{"formula": "bare NiSi(010), in the setting Pnma, whose b is the shortest axis", "case": "surface Ni atom (bonded to 5 Si, and to N of the adsorbate; 1.7 Å below the adsorbate-free surface's top heavy atom) beside reacted NO (split into N (on Ni and Si) and O (on Si)), coverage 0.89 per nm²", "xc": "RPBE ΔSCF on r2SCAN+rVV10 geometries", "remark": "its lab check passed, but had no case like this; the thin slab distorts; the surface is metastable, as it has a lower form; its calibration, in a metal, may not carry over; other products may be lower", "Fermi-referenced Ni 2p3/2 XPS binding energy calibrated to a single measured peak [eV]": 853.20}
{"formula": "clean NiAl(110)", "case": "surface Ni atom (bonded to H, 6 Al and 4 Ni, and to Si of the adsorbate; level with the adsorbate-free surface's top heavy atom; one of 2 alike) beside reacted trisilylamine (split into H7NSi3 (on Al and Ni) and 2 × H (on Ni)), adsorbate coverage of 1.08 per nm²", "xc": "PBEsol ΔSCF on r2SCAN+rVV10 geometries", "remark": "its lab check passed, but had no case like this; other products may be lower", "Fermi-referenced Ni 2p3/2 XPS binding energy calibrated to a single measured peak [eV]": 853.10, "XPS chemical shift of Ni 2p3/2 from the substrate component [eV]": 0.23}